{"compound": "orthorhombic Na₂O₄Te", "space_group": "Pbcn, No. 60", "method": "r²SCAN+rVV10", "bulk modulus [GPa]": 76}